First-principles data

bare TiN(100) surface, reaction RuCp2 → C10H9Ru* + H* (by C-H scission, with the H going to the surface's N; RuCp2 = bis(cyclopentadienyl)ruthenium) at a full inhibitor layer of bis(dimethylamino)dimethylsilane (bound by SiMe2(NMe2)2 → SiC4H12N* + C2H6N*; 1.1 per nm²), 1.78 nm² surface unit cell
functional: r2SCAN+rVV10
reacting H-N distance at the transition state: 1.27 Å
reacting C-H distance at the transition state: 1.59 Å
reacting C-Ti distance at the transition state: 2.44 Å

aqueous reaction Si(NH2)3-NHSiH3 + H2PO4⁻ (Si–N scission, SiN_x cluster model), 3 additional explicit water molecules, 1 M etchant, associative mechanism
functional: ωB97M-V/C-PCM//B3LYP-D4
remark: this method missed its lab check
Gibbs energy of the product complex relative to the separated reactants (25 °C): -17.9 kJ/mol

clean Ru(0001), reaction HfCp(NMe2)3 → C11H22HfN3* + H* (by C-H scission; HfCp(NMe2)3 = (cyclopentadienyl)tris(dimethylamido)hafnium) at a full inhibitor layer of C6H6 (bound by C6H6 → C6H6*; 2.5 per nm²), 1.57 nm² surface unit cell
functional: r2SCAN+rVV10
remark: the inhibitors move aside, over an unknown barrier
Bader charge of the reacting Ru atom at the transition state: 0.06 e
Bader charge of the reacting C atom at the transition state: 0.31 e
Bader charge of the reacting H atom at the transition state: -0.13 e

amorphous Ta2O5 with 4.7 OH/nm², reaction O-H* + Hf(NMe2)4 → O-Hf(NMe2)3* + HNMe2 (Hf(NMe2)4 = tetrakis(dimethylamido)hafnium) at a full inhibitor layer of bis(dimethylamino)dimethylsilane (bound by SiMe2(NMe2)2 + H* → SiC4H12N* + C2H7N; 3.1 per nm²), less one molecule per cell,, 1.27 nm² surface unit cell
functional: HSE06-D3(BJ)//r2SCAN+rVV10
remark: not checked against measurements; from a constrained structure, not a true saddle; one patch of a glass that a learned potential made; the slab has a lower form
transition-state energy (relative to the separated reactants): -0.72 eV
activation barrier (from the adsorbed state): 0.24 eV